First-principles data

Q: What does SCAN+rVV10 give for defect stannite Ga2S4Zn?
A: The computed energy gap is 2.36 eV.

Q: What does rev-vdW-DF2 give for tetragonal CdHf2Zn in #123 (on the lattice of Hf2ZnIn)?
A: The computed energy gap is 0.00 eV.

Q: What does r²SCAN give for K2NbRuO6 in P4/mmm?
A: The computed energy gap is 0.00 eV.

Task: estimate the PBEsol+D3 result for cubic Mg3Te4Zn in #215.
Answer: computed energy gap 1.80 eV